{"formula": "bare Si(100) slab with p(2×2) dimer buckling", "case": "surface Si atom (bonded to 4 Si, and to Al of the adsorbate; 1.7 Å below the adsorbate-free surface's top heavy atom) beside intact adsorbed AlHMe2, coverage 0.85 per nm²", "xc": "PBEsol ΔSCF on r2SCAN+rVV10 geometries", "remark": "its lab check passed, but had no case like this; at best metastable, as a reacted form is lower", "core-level Si 2p3/2 binding energy (from the vacuum level of the adsorbate-free surface, calibrated to one measured line) [eV]": 104.69, "core-level Si 2p3/2 binding-energy shift (relative to the substrate's own line) [eV]": 0.35}